When YNbAsO (100) (P4/nmm) (slab thickness = 7.9 Å) is calculated with DFT-PBEsol, the density of states within about 0.2 eV of the Fermi level is 0.531 states/eV per atom.

We ran vdW-DF-cx on PdNi2Al3 (P4/mmm) and found that its density of states within about 0.2 eV of the Fermi level is 0.390 states/eV per atom.

We ran AM05 on a film, in (100) orientation, of ScAgGa (film thickness ca. 9 Å, Miller–Bravais indices {11-20} in the hexagonal parent, Au substitution at the outermost Ag positions) and found that its density of states within about 0.2 eV of the Fermi level is 0.741 states/eV per atom.

We ran DFT (LDA) on a sheet of HfTaS2Se2 (P2/m) (2 layers) and found that its density of states within about 0.2 eV of the Fermi level is 0.370 states/eV per atom.

We ran HISS on NiCu4 (101) (I4/mmm) (slab thickness = 9.9 Å) and found that its density of states within about 0.2 eV of the Fermi level is 0.289 states/eV per atom.

We ran DFT-HSE06 on the (010) surface of NbW3Mo (Fmm2) (6.7 Å film) and found that its density of states within about 0.2 eV of the Fermi level is 0.752 states/eV per atom.

When a film, in (0001) orientation, of Au3Sb2 (thickness ≈ 8 Å, Cu substituted for the outermost Au) is calculated with PBEsol+SOC (remark: doubtful), the density of states within about 0.2 eV of the Fermi level is 0.462 states/eV per atom.

We ran DFT-r2SCAN on Sc4SnBiN2 (P-6m2) and found that its density of states within about 0.2 eV of the Fermi level is 0.453 states/eV per atom.

We ran DFT-HSE06 on Sc6Si2C (Fm-3m) and found that its density of states within about 0.2 eV of the Fermi level is 0.808 states/eV per atom.

We ran DFT-HSE06 on ScZr5Zn4 (110) (P4/mmm) (slab thickness = 9.2 Å) and found that its density of states within about 0.2 eV of the Fermi level is 0.670 states/eV per atom.

We ran vdW-DF3-opt1 on Ta5Mo4Co (110) (P4/mmm) (slab thickness = 9.0 Å) and found that its density of states within about 0.2 eV of the Fermi level is 0.854 states/eV per atom.

When the (0001) surface of Ag3Zn3In (P63/m) (4.6 Å film) is calculated with DFT-r2SCAN (remark: doubtful), the density of states within about 0.2 eV of the Fermi level is 0.512 states/eV per atom.